Calculated properties

With RPBE//rev-vdW-DF2, we obtain for the reaction NiCl* → Ni* + Cl* on Ni/Si-terminated NiSi(111) (remark: the saddle has no imaginary mode on a rigid slab; the surface itself rearranges; the barrier may be too low, as DFT didn't follow the whole path) an activation barrier from the adsorbed reactant of 0.57 eV.
Calculations on *CH₃NH₂ → *CH₂NH₂ + *H over Ru(101̄1) with optB88-vdW//rev-vdW-DF2 (remark: the same calculation in rev-vdW-DF2 missed its lab check) yield an activation barrier from the adsorbed reactant of 0.68 eV and an energy of the transition state relative to the gas-phase reactant of -0.76 eV.
Calculations on the elementary step chain-C6* → CCCC* + C2* over Ir(111) (chain-C6: a chain of bare carbon atoms) with optB88-vdW//rev-vdW-DF2 (remark: the same calculation in rev-vdW-DF2 missed its lab check) yield an activation barrier from the adsorbed reactant of 2.21 eV.
Calculations on the reaction SiCH3* → CH3* + Si* on Si-terminated PtSi(011) (axes b < a < c) with r²SCAN+rVV10//rev-vdW-DF2 (remark: the same calculation in rev-vdW-DF2 missed its lab check) yield an activation barrier from the adsorbed reactant of 1.53 eV.